compound; space group; method; result
SrLaAgTe2S; Cmcm; r²SCAN+rVV10; "elastic constant (C44) 24.7 GPa; elastic constant (C55) 24.6 GPa; elastic constant (C66) 32.9 GPa"
Sc4Mg3Ru; P4/mmm; DFT-r2SCAN; "elastic constant (C11) 140 GPa; elastic constant (C12) 19.3 GPa; elastic constant (C13) 47.7 GPa; elastic constant (C33) 67.1 GPa; elastic constant (C44) 55.9 GPa; elastic constant (C66) 21.9 GPa"